| Compound | System | Functional | Remark | Average length of the stretching bonds [Å] |
|---|---|---|---|---|
| bare α-quartz SiO<sub>2</sub>(0001), closed by siloxane bridges | band of the symmetric C-H stretch of CH3 bonded to Si (3 modes per cell) at the reacting site after the step SiMe3(NMe2) → SiMe3* + NMe2*, simulation cell of 1.4 nm² | rev-vdW-DF2 | the product may have lower forms | 1.103 |